Simulation summary

compound; symmetry; case; method; remark; shortest Nb-N distance (among the unstrained crystal's neighbours, at the highest stress) [Å]; longest Nb-N distance (among the unstrained crystal's neighbours, at the highest stress) [Å]
cubic NbN; Fm-3m, cubic; under a constant hydrostatic pressure of 4 GPa, in shear on (110) along [1-10], other stresses relaxed, stress and strain counted from the hydrostatic state; r2SCAN; in r2SCAN the structure is unstable, or nearly so, even before it's strained; 2.09; 2.46